Simulation summary

crystal & symmetry & case & method & remark & result \\
\hline
hexagonal SnAgTm & P6$_3$mc & - & r2SCAN & - & a-axis plasma energy 2.3 eV; plasma frequency ω$_p$ along c 1.4 eV \\
SrBiCuOSe2 & P21/m & - & r2SCAN & - & vibrational frequency with the highest IR intensity 528 cm⁻¹; intensity of the strongest infrared line 840 km/mol; ΣI_IR 2846 km/mol; max. polar LO freq. 580 cm⁻¹ \\
orthorhombic BiAgOF$_2$ & Cmcm & temp. 300 K & r2SCAN & - & cubic anharmonicity of the forces at classical thermal amplitudes as a percentage of the harmonic term 21; percentage of the inverse lifetime of heat-carrying phonons due to four-phonon collisions 17; wave-like tunneling share of κ$_L$ in percent 16 \\
monoclinic Al$_3$FeSr$_2$O$_8$ & P2$_1$ & temp. 300 K & r2SCAN+U & - & lattice thermal conductivity κ$_L$ in the a direction 2.3 W/(m·K); lattice thermal conductivity along [010] 2.1 W/(m·K); κ$_{ph}$ ∥ c 2.2 W/(m·K) \\
ZnAlON & Pca21 & holes & HSE06 with spin–orbit coupling & - & (S²σ/τ)_max at T = 300 K 8.4 ×10¹⁰ W/(m K² s); (S²σ/τ)_max at T = 600 K 22 ×10¹⁰ W/(m K² s); (S²σ/τ)_max at T = 900 K 34 ×10¹⁰ W/(m K² s) \\
berlinite-type gallium(III) phosphate & - & - & r2SCAN & - & largest component of the Pockels tensor 0.70 pm/V; maximum n³r 2.93 pm/V; maximum electro-optic figure of merit n³r/ε (ε along the field) 0.52 pm/V \\
InAl2F9 & P321 & - & r2SCAN & - & refractive index for light polarized perpendicular to the c axis 1.416; index of refraction for c-polarized light 1.432 \\
orthorhombic Hg$_2$MgS$_3$ & Cmc2$_1$ & mobile holes (h⁺) & r2SCAN with spin–orbit coupling & The undoped crystal's own electrons and holes change the coefficient by 10 μV/K or more up to 10¹⁸ per cm³ at 900 K, and the second set's often at heavier doping and lower temperature too. Those values hang on the gap, and on giving electrons and holes the same relaxation time. r2SCAN usually makes a gap too narrow. HSE06 gives these bands a gap of 1.74 eV & absolute Seebeck coefficient S(T = 600 K) at doping level N = 1e+18 cm⁻³ 684 μV/K; absolute Seebeck coefficient S(T = 600 K) at doping level N = 1e+19 cm⁻³ 487 μV/K; absolute Seebeck coefficient S(T = 600 K) at doping level N = 1e+20 cm⁻³ 294 μV/K; absolute Seebeck coefficient S(T = 600 K) at doping level N = 1e+21 cm⁻³ 128 μV/K \\